Computed values

Within r2SCAN+U, In2CrWO8 (Cmmm) is found to have an electron effective mass along b of 20 m0 and a conduction-band effective mass along a of 22 m0.

Within r2SCAN+rVV10, CsCdAsCl6 (P312, no. 149) is found to have a mn* parallel to the (001) plane of 2.3 m0 and a me* along c of 2.2 m0.

Within r2SCAN+rVV10, Ac(NO3)(OH)2 (P21) is found to have an electron effective mass along b of 2.9 m0 and an effective electron mass at 4° to the c direction of 14 m0.

Within r2SCAN meta-GGA, Ca2TiO4 (Fddd, no. 70) is found to have a conduction-band effective mass along a of 0.64 m0, an electron effective mass along b of 0.68 m0 and a me* along c of 0.86 m0.

tetragonal perovskite SrSnO3 was studied in r2SCAN meta-GGA, where its mn* parallel to the (001) plane equals 0.32 m0 and its me* along c equals 0.28 m0.

Within r2SCAN meta-GGA, Na2Cr2SiSe6 (C2/m, no. 12) is found to have an electron effective mass at 4° from the a axis of 1.1 m0, an electron effective mass along b of 1.7 m0 and an effective electron mass at 4° to the ab-plane normal of 6.9 m0.

Rb2PtPo2 (Immm) was studied in r2SCAN+rVV10, where its conduction-band effective mass along a equals 0.25 m0, its electron effective mass along b equals 0.28 m0 and its me* along c equals 4.9 m0.

BiSe2 (C2/m, no. 12) was studied in r2SCAN+rVV10, where its effective electron mass at 4° to the c direction equals 0.11 m0, its electron effective mass along b equals 0.59 m0 and its mn* at 4° to the bc-plane normal equals 0.79 m0.

Within r2SCAN+U, AlWO4 (Cmmm) is found to have an electron effective mass along b of 3.4 m0, a conduction-band effective mass along a of 5.2 m0 and a me* along c of 6.8 m0.

MgGeBr4 (C2/m, no. 12) was studied in r2SCAN+rVV10, where its electron effective mass along b equals 0.31 m0, its effective electron mass at 3° to the c direction equals 0.42 m0 and its mn* at 3° to the bc-plane normal equals 2.8 m0.

RbAsF6 (R-3) was studied in r2SCAN meta-GGA, where its mn* parallel to the (001) plane equals 0.89 m0 and its me* along c equals 0.97 m0.

Within r2SCAN+rVV10, CuAsTeSe (R3m, no. 160) is found to have a mn* parallel to the (001) plane of 0.37 m0 and a me* along c of 0.60 m0.

Within r2SCAN+rVV10, AgGaSnTe4 (I-4, no. 82) is found to have a mn* parallel to the (001) plane of 0.49 m0 and a me* along c of 0.32 m0.

YTaCo2Sb2 (Pmn21, no. 31) was studied in r2SCAN meta-GGA, where its me* along c equals 1.1 m0, its conduction-band effective mass along a equals 1.4 m0 and its electron effective mass along b equals 1.6 m0.

Within r2SCAN meta-GGA, CuAs2O4 (P42/mbc, no. 135) is found to have a mn* parallel to the (001) plane of 24 m0 and a me* along c of 2.7 m0.

CsNaHfSe3 (Cmcm, no. 63) was studied in r2SCAN+rVV10, where its me* along c equals 0.27 m0, its conduction-band effective mass along a equals 0.66 m0 and its electron effective mass along b equals 39 m0.